Calculated properties

Compound  Space group  Case  Theory  Result
Ga$_{3}$AlP$_{4}$  I-42m  -  PBEsol+D3(BJ)  hole effective mass (harmonic mean over directions) 0.248 m0
CsSnP  P4/nmm  -  r²SCAN  hole effective mass (harmonic mean over directions) 1.114 m0
BeHgS2  P-4m2  -  GGA-PBEsol  hole effective mass (harmonic mean over directions) 0.303 m0; arithmetic mean of the Voigt and Reuss shear moduli 31.31 GPa; polycrystalline Young's modulus (Hill) 82.60 GPa; C$_{11}$ 118.5 GPa; C$_{12}$ 38.31 GPa
rock-salt MgS  Fm-3m  -  GGA-PBEsol  hole effective mass (harmonic mean over directions) 0.484 m0; arithmetic mean of the Voigt and Reuss shear moduli 54.96 GPa; polycrystalline Young's modulus (Hill) 133.6 GPa; C$_{11}$ 153.1 GPa; C$_{12}$ 40.97 GPa
MgZnSSe  P3m1  -  LDA (VWN)  hole effective mass (harmonic mean over directions) 0.488 m0
CaMg2As2  P-3m1  -  PBEsol+D3(BJ)  hole effective mass (harmonic mean over directions) 0.227 m0
NaNCO  R3m  +1.5% biaxial strain in the (0001) plane, other dimensions held  DFT-LDA  hole effective mass (harmonic mean over directions) 2.303 m0
ScAlN$_{2}$  P4/mmm  -0.5% uniaxial deformation along [110]  GLLB-SC  hole effective mass (harmonic mean over directions) 0.428 m0